Computed values

r²SCAN predicts that rhombohedral Hf₅NbN₆ (R32, rhombohedral) has a formation energy per atom of -1.8 eV atom⁻¹.
PET-OMat-S (machine-learned potential) gives Pb5SSe4 (I4/m) a formation energy per atom of -0.6 eV atom⁻¹.
MS0 predicts that monoclinic Zr₂Ti₂N₃ (C2/m, monoclinic) has an electronic density of states near the Fermi level (within about 0.2 eV) of 0.452 states/eV per atom.
r²SCAN predicts that the (10-11) surface of Ta5Nb2Ni6 (R-3m) (12.5 Å film) has a nearest-neighbor distance averaged over all atoms of 2.525 Å, a slab thickness between the outermost nuclei of 11.78 Å and a minimum atomic pair distance r_min of 2.342 Å.
GGA-PBEsol gives a neutral Nb-on-Si antisite (site 1 of 3) in trigonal NbTi₂Si₃C₆ (P3m1, trigonal) (supercell of 48 atoms) an electronic density of states near the Fermi level (within about 0.4 eV) of 0.286 states/eV per atom.
r²SCAN predicts that monoclinic La₄Co₂Sn₅ (C2/m, monoclinic) has an electronic density of states near the Fermi level (within about 0.4 eV) of 0.703 states/eV per atom.
HISS gives the (111) surface plane of cubic cesium hexachlorocerate(IV) (Fm3̄m, cubic) (18.3 Å thick film) an electron affinity of 4.5 eV.
GGA-PBEsol gives Lu substituting for Hf in cubic Hf3N4 (I-43d) (1 in 24) an energy of substitution of 1.2 eV.
GGA-PBEsol gives a neutral Au-site vacancy (site 2 of 2) in orthorhombic ordered Zr₁.₅Ti₁.₅Au (Pmm2, orthorhombic) (supercell of 32 atoms) an electronic density of states near the Fermi level (within about 0.4 eV) of 1.154 states/eV per atom.
r²SCAN+D3(BJ) predicts that orthorhombic Sr₂Zn₃O₅(010) surface (Immm, orthorhombic) (8.4 Å thick film) has a valence band maximum below the vacuum level of 4.5 eV.
PBEsol+D3 predicts that orthorhombic lithium cyanide(110) surface (Pnma, orthorhombic) (10.1 Å thick film) has a valence band maximum below the vacuum level of 7.3 eV.
r²SCAN predicts that tetragonal SrRhGa₃ (I4mm, tetragonal) has a formation energy per atom of -0.6 eV atom⁻¹.
r²SCAN predicts that monoclinic Mg₇In₂Ga₂(100) surface (C2/m, monoclinic) (6.8 Å thick film) has a computed electronic band gap of 0.0 eV.
HSE06+SOC predicts that vanadium replacing Y in cubic CaY₂O₄ (Fd3̄m, cubic) (sublattice concentration 1/16) has a computed electronic gap between occupied and empty levels of 3.362 eV, a net magnetic moment of the simulation cell (spin only) of 1.999 μB, a maximum local spin moment of 1.849 μB and a magnitude of the largest atomic orbital magnetic moment of 0.081 μB.
MACE-MPA-0 (machine-learned potential) predicts that orthorhombic Ca₂PdCuAl₄(010) surface (Amm2, orthorhombic) (4.2 Å thick film) has an E_surf of 1.0 J/m2.
PBEsol+DMFT predicts that FeSi (Pm-3m) has a largest paramagnetic-state d-shell local moment at long times of 0.131 μB and a highest instantaneous on-site magnetic moment of the d electrons of 1.553 μB.